Simulation summary

otherwise H-passivated 4H-SiC(000-1) surface with bilayer-high steps, reaction SiHCl3(g) → SiHCl2* + Cl* (dissociative adsorption) at two neighbouring atoms of a step's edge (bare Si and bare Si), A = 2.62 nm² per surface cell / RPBE//r2SCAN+rVV10 (remark: not checked against measurements; a structure isn't fully relaxed; its electronic state is in doubt) / binding energy before reaction (negative if bound): 0.16 eV / reaction energy from separated reactants to product: -1.95 eV
OH-functionalized amorphous SiO2 (4.1 groups/nm²), reaction O-H* + Si2H6 → O-SiH2(SiH3)* + H2 (first ligand exchange), in-plane supercell area of 1.45 nm² / r2SCAN+rVV10 (remark: not checked against measurements; one patch of a glass that a learned potential made) / initial-state adsorption energy ΔE_ads (negative if energetically favourable): -0.52 eV / reaction energy from separated reactants to separated products: -0.97 eV / reaction energy from separated reactants to separated products at the most favorable site found: -1.03 eV / energy of reaction with all products still adsorbed, relative to the isolated reactants: -1.01 eV / energy change on desorption of the product molecule (adsorbed → gas): 0.04 eV
Si(100)-(2×1), with one H on each dimer atom, etch step (*Si)2(*SiH)SiF + HF(g) → (*Si)2SiF2 + *SiH2 (HF breaking the Si-Si dimer bond; biaxially strained by +2%), 1.23 nm² cell / rev-vdW-DF2//r2SCAN+rVV10 (remark: not checked against measurements) / binding energy of the reactant to the surface (negative if bound): -0.37 eV / product energy relative to the separated reactants: -1.48 eV
hydroxylated β-Ga2O3(010), with 5.8 terminal OH and 5.8 bridging OH per nm², reaction OH* + aniline → NHPh* + H2O (surface group's replacement), 1.37 nm² cell / HSE06-D3(BJ)//r2SCAN+rVV10 (remark: not checked against measurements) / binding energy before reaction (negative if bound): -1.31 eV / reaction energy from separated reactants to separated products: 0.08 eV / reaction energy at the most stable site found, from separated reactants to separated products: 0.06 eV / E(adsorbed products) − E(separated reactants), before desorption: -0.39 eV / energy needed to release the adsorbed product into the gas phase: 0.46 eV
bare W(110), etch step HBr(g) → Br (on 3 W) + H (on 3 W) (HBr breaking its H-Br bond), 1.13 nm² cell / r2SCAN+rVV10 (remark: not checked against measurements) / initial-state adsorption energy E_ads (negative values indicate binding): -0.52 eV / reaction energy relative to the separated reactants: -3.29 eV
hydroxylated rutile SnO2(110) with 4.7 terminal OH and 4.7 μ-OH per nm², reaction O-H* + MoO2Cl2 → O-MoO2Cl* + HCl (first ligand exchange), A = 1.29 nm² per surface cell / RPBE//r2SCAN+rVV10 (remark: not checked against measurements; sensitive to the slab's thickness) / binding energy before reaction (negative if bound): 0.43 eV / reaction energy from separated reactants to separated products: 0.39 eV / reaction energy at the most stable site found, from separated reactants to separated products: 0.38 eV / E(adsorbed products) − E(separated reactants), before desorption: 0.77 eV / energy needed to release the adsorbed product into the gas phase: -0.38 eV
HfF4(100), ligand transfer F* + AlCl(CH3)2 → CH3* + AlFCl(CH3), which hands CH3 to a top Hf atom (originally bonded to 6 F), surface area of 1.52 nm² per cell / ωB97M-V//r2SCAN+rVV10 (remark: not checked against measurements) / initial-state adsorption energy E_ads (negative values indicate binding): -1.82 eV / reaction energy from the separated reactants to the separated products: 0.31 eV / energy of the adsorbed products relative to the separated reactants, before desorption: -1.57 eV / energy of the desorbed gaseous product relative to its adsorbed state: 1.87 eV
clean GaN(000-1)-2×2 with Ga adatoms, reaction AlCl3(g) → AlCl2* + Cl* (dissociative adsorption; AlCl2 goes to the N rest atom and Cl to the Ga adatom) at an adatom and the nearest rest atom (bare Ga and bare N), 1.05 nm² cell / ωB97M-V//r2SCAN+rVV10 (remark: not checked against measurements) / binding energy before reaction (negative if bound): -4.90 eV / reaction energy from separated reactants to product: -5.50 eV
H-terminated Ge(100)-(2×1) (one H per dimer atom), etch step (*Ge)2(*GeH)GeH + HCl(g) → (*Ge)2(*GeH)GeCl + H2(g) (HCl replacing H), simulation cell of 1.28 nm² / HSE06-D3(BJ)//r2SCAN+rVV10 (remark: not checked against measurements) / binding energy of the reactant to the surface (negative if bound): -0.25 eV / reaction energy from separated reactants to separated products: -0.66 eV / reaction energy ΔEr (free reactants to adsorbed products, desorption excluded): -0.73 eV / energy required to desorb the volatile reaction product: 0.07 eV
surface-fluorinated monoclinic ZrO2(-111) (F coverage: 18.0 atoms/nm²), ligand transfer F* + TiCl4 → Cl* + TiFCl3, which hands Cl to a top Zr atom (originally bonded to 5 F and 3 O), surface area of 1.33 nm² per cell / ωB97M-V//r2SCAN+rVV10 (remark: not checked against measurements; the starting site has a lower form; the surface is metastable, as it has a lower form) / initial-state adsorption energy E_ads (negative values indicate binding): -1.12 eV / energy of the adsorbed products relative to the separated reactants, before desorption: -0.57 eV / reaction energy with the surface in its lowest-energy configuration found, separated reactants to separated products: 0.16 eV
adsorbate-free NiO(100), ligand transfer O* + SOCl2 → O-SOCl* + Cl*, which hands Cl to a top Ni atom (originally bonded to 5 O), surface area of 1.38 nm² per cell / rev-vdW-DF2//r2SCAN+rVV10 (remark: not checked against measurements; a surface atom is also pulled from its site) / initial-state adsorption energy E_ads (negative values indicate binding): -1.92 eV
otherwise hydrogen-terminated Si(001) 2x1 surface, reaction SiHCl3(g) → SiHCl2* + Cl* (dissociative adsorption) at the two atoms of one dimer (bare Ge and bare Ge), A = 2.36 nm² per surface cell / ωB97M-V//r2SCAN+rVV10 (remark: not checked against measurements) / binding energy before reaction (negative if bound): -0.52 eV / reaction energy from separated reactants to product: -1.86 eV
MgF2(110), ligand transfer F* + HCl → Cl* + HF, which hands Cl to a top Mg atom (originally bonded to 5 F), surface area of 1.58 nm² per cell / rev-vdW-DF2//r2SCAN+rVV10 (remark: not checked against measurements) / initial-state adsorption energy E_ads (negative values indicate binding): -0.77 eV
surface-fluorinated monoclinic HfO2(-111) (F coverage: 18.3 atoms/nm²), ligand transfer F* + HCOOH → HCOO* + HF, which hands HCOO to a top Hf atom (originally bonded to 5 F and 3 O), surface area of 1.31 nm² per cell / r2SCAN+rVV10 (remark: not checked against measurements; the starting site has a lower form; the surface is metastable, as it has a lower form) / initial-state adsorption energy E_ads (negative values indicate binding): -1.29 eV / energy of the adsorbed products relative to the separated reactants, before desorption: 0.02 eV / reaction energy with the surface in its lowest-energy configuration found, separated reactants to separated products: -0.32 eV
β-Si3N4(0001) with a mixed termination of 6.0 NH2 nm⁻² and 6.0 NH nm⁻², etch step (*N)2(*NH)SiH + HF(g) → (*N)2SiHF···*NH2 (HF adding across the Si-N back bond (to *NH)), simulation cell of 1.50 nm² / HSE06-D3(BJ)//r2SCAN+rVV10 (remark: not checked against measurements) / binding energy of the reactant to the surface (negative if bound): -0.70 eV / product energy relative to the separated reactants: 0.11 eV / reaction energy ΔE at the best site identified (product minus isolated reactants): 0.02 eV
H-covered GaP(001)-2×2, reaction AsH3(g) + H* → AsH2* + H2(g) (exchange with a surface group; the molecule's H atom bonds to the surface group's H atom, and the rest of the molecule stays on the surface) at a surface P atom, one hydrogen atom per dimer, 1.18 nm² surface cell / HSE06-D3(BJ)//r2SCAN+rVV10 (remark: not checked against measurements) / binding energy before reaction (negative if bound): -0.41 eV / reaction energy from separated reactants to separated products: 0.35 eV / E(adsorbed products) − E(separated reactants), before desorption: 0.27 eV / energy needed to release the adsorbed product into the gas phase: 0.08 eV
clean Cu(111), reaction MoCl5 → MoCl4* + Cl* (dissociative adsorption), A = 0.88 nm² per surface cell / r2SCAN+rVV10 (remark: not checked against measurements) / binding energy before reaction (negative if bound): -3.83 eV / reaction energy from separated reactants to product: -4.15 eV / ΔE_rxn from the separated reactants to the product, at the most favourable site found: -4.22 eV
fluorinated wurtzite ZnO(10-10), with 11.9 F per nm², ligand transfer F* + Al(CH3)3 → CH3* + AlF(CH3)2, which hands CH3 to a top Zn atom (originally bonded to 4 F and 1 O), 1.34 nm² cell / r2SCAN+rVV10 (remark: not checked against measurements; the surface is metastable, as it has a lower form) / initial-state adsorption energy E_ads (negative values indicate binding): -1.29 eV / reaction energy from the separated reactants to the separated products: -0.53 eV / energy of the adsorbed products relative to the separated reactants, before desorption: -2.14 eV / energy of the desorbed gaseous product relative to its adsorbed state: 1.61 eV / reaction energy with the surface in its lowest-energy configuration found, separated reactants to separated products: -0.71 eV
α-AlF3(01-12) at its sixfold site, ligand transfer F* + SiCl4 → Cl* + SiFCl3, which hands Cl to a top Al atom (originally bonded to 6 F; already with 2 Cl in place of as many F), 1.92 nm² cell / rev-vdW-DF2//r2SCAN+rVV10 (remark: not checked against measurements) / initial-state adsorption energy E_ads (negative values indicate binding): -0.50 eV
stepped H-terminated 4H-SiC(000-1) surface with bilayer-high steps, reaction Cl(g) + H* → HCl(g) (abstraction by a radical) at a surface Si atom at a step's edge, A = 2.62 nm² per surface cell / RPBE//r2SCAN+rVV10 (remark: not checked against measurements; a carrier lies partly on the slab's underside; the surface has already gained unpaired spins) / binding energy before reaction (negative if bound): -1.00 eV